Simulation summary

DFT-r2SCAN predicts that Ba2 Ga6 Ir1 Pd1 in #166 has a number of 4s electrons per gallium atom in filled states of 1.2, a normalized first moment of the occupied Ga 4s projected density of states about EF of -6.56 eV, a number of 4p electrons per gallium atom in filled states of 2.3 and a normalized first moment of the occupied Ga 4p projected density of states about EF of -3.19 eV.
r2SCAN+rVV10 gives C11H7ClN4O in #2 a number of 2p electrons per carbon atom in filled states of 2.5, a centroid of the occupied C 2p PDOS (E_VBM = 0) of -5.76 eV, a number of 1s electrons per hydrogen atom in filled states of 0.6, a centroid of the occupied H 1s PDOS (E_VBM = 0) of -6.08 eV, a number of 2p electrons per oxygen atom in filled states of 4.6 and a centroid of the occupied O 2p PDOS (E_VBM = 0) of -3.65 eV.
DFT-r2SCAN predicts that bismuth(III) sulfate in #167 has a number of 6s electrons per bismuth atom in filled states of 1.9, a centroid of the occupied Bi 6s PDOS (E_VBM = 0) of -8.02 eV, a number of 6p electrons per bismuth atom in filled states of 1.1, a centroid of the occupied Bi 6p PDOS (E_VBM = 0) of -5.96 eV, a number of 3p electrons per sulfur atom in filled states of 1.2 and a centroid of the occupied S 3p PDOS (E_VBM = 0) of -6.31 eV.
DFT-r2SCAN gives In2 O6 W1 in #136 a number of 5s electrons per indium atom in filled states of 0.5, a centroid of the occupied In 5s PDOS (E_VBM = 0) of -5.30 eV, a number of 5p electrons per indium atom in filled states of 0.6, a centroid of the occupied In 5p PDOS (E_VBM = 0) of -3.64 eV, a number of 5d electrons per tungsten atom in filled states of 2.9 and a centroid of the occupied W 5d PDOS (E_VBM = 0) of -4.44 eV.
r2SCAN+rVV10 gives ZIS in #160 a number of 3d electrons per zinc atom in filled states of 10, a centroid of the occupied Zn 3d PDOS (E_VBM = 0) of -5.88 eV, a number of 5s electrons per indium atom in filled states of 0.9, a centroid of the occupied In 5s PDOS (E_VBM = 0) of -7.31 eV, a number of 5p electrons per indium atom in filled states of 1.5 and a number of 3p electrons per sulfur atom in filled states of 4.8.
DFT-r2SCAN gives Ba(BrO3)2·H2O in #15 a number of 5p electrons per barium atom in filled states of 6.0, a centroid of the occupied Ba 5p PDOS (E_VBM = 0) of -9.68 eV, a number of 1s electrons per hydrogen atom in filled states of 0.4, a centroid of the occupied H 1s PDOS (E_VBM = 0) of -6.21 eV, a number of 4p electrons per bromine atom in filled states of 2.4 and a centroid of the occupied Br 4p PDOS (E_VBM = 0) of -5.69 eV.
r2SCAN+rVV10 gives Pa1 Pb2 Rb2 S6 in #12 a number of 5f electrons per protactinium atom in filled states of 1.6, a normalized first moment of the occupied Pa 5f projected density of states about EF of -1.30 eV, a number of 3p electrons per sulfur atom in filled states of 4.6 and a normalized first moment of the occupied S 3p projected density of states about EF of -1.82 eV.
DFT-r2SCAN predicts that Al5 Au3 Mg2 in #36 has a number of 5d electrons per gold atom in filled states of 9.6, a normalized first moment of the occupied Au 5d projected density of states about EF of -5.99 eV, a number of 3p electrons per aluminum atom in filled states of 2.5 and a normalized first moment of the occupied Al 3p projected density of states about EF of -3.74 eV.
r2SCAN+rVV10 predicts that Bi2 Ca6 N1 S1 in #225 has a number of 6s electrons per bismuth atom in filled states of 1.8, a normalized first moment of the occupied Bi 6s projected density of states about EF of -11.74 eV, a number of 6p electrons per bismuth atom in filled states of 4.8, a normalized first moment of the occupied Bi 6p projected density of states about EF of -3.25 eV, a number of 2p electrons per nitrogen atom in filled states of 4.9 and a normalized first moment of the occupied N 2p projected density of states about EF of -3.90 eV.
DFT-r2SCAN gives Cu8 Sc3 Zn1 in #160 a number of 3d electrons per scandium atom in filled states of 2.0, a normalized first moment of the occupied Sc 3d projected density of states about EF of -2.16 eV, a number of 3d electrons per copper atom in filled states of 9.7, a normalized first moment of the occupied Cu 3d projected density of states about EF of -3.35 eV, a number of 3d electrons per zinc atom in filled states of 10 and a normalized first moment of the occupied Zn 3d projected density of states about EF of -7.41 eV.
DFT-r2SCAN gives Al3 B1 Ta3 in #227 a number of 5d electrons per tantalum atom in filled states of 4.0, a normalized first moment of the occupied Ta 5d projected density of states about EF of -2.60 eV, a number of 3p electrons per aluminum atom in filled states of 2.3, a normalized first moment of the occupied Al 3p projected density of states about EF of -4.10 eV, a number of 2p electrons per boron atom in filled states of 2.6 and a normalized first moment of the occupied B 2p projected density of states about EF of -3.40 eV.
DFT-r2SCAN predicts that Au2 Ca1 In2 in #62 has a number of 5d electrons per gold atom in filled states of 9.7, a normalized first moment of the occupied Au 5d projected density of states about EF of -4.91 eV, a number of 5s electrons per indium atom in filled states of 1.3, a normalized first moment of the occupied In 5s projected density of states about EF of -5.74 eV, a number of 5p electrons per indium atom in filled states of 2.5 and a normalized first moment of the occupied In 5p projected density of states about EF of -3.08 eV.
DFT-r2SCAN predicts that Co1 Ga8 Y2 in #123 has a number of 4p electrons per gallium atom in filled states of 2.0 and a normalized first moment of the occupied Ga 4p projected density of states about EF of -3.54 eV.
DFT-r2SCAN predicts that Au2 Ba4 In1 in #65 has a number of 5p electrons per indium atom in filled states of 3.4 and a normalized first moment of the occupied In 5p projected density of states about EF of -0.82 eV.
r2SCAN+rVV10 predicts that AgIn3Sn2Se8 in R3m has a number of 4d electrons per silver atom in filled states of 9.8, a normalized first moment of the occupied Ag 4d projected density of states about EF of -4.10 eV, a number of 5s electrons per indium atom in filled states of 1.0, a normalized first moment of the occupied In 5s projected density of states about EF of -6.70 eV, a number of 5p electrons per indium atom in filled states of 1.6 and a number of 5s electrons per tin atom in filled states of 1.6.
DFT-r2SCAN predicts that Cu2 Mn1 Se8 Ti3 in #166 has a number of 4p electrons per selenium atom in filled states of 4.7 and a normalized first moment of the occupied Se 4p projected density of states about EF of -3.50 eV.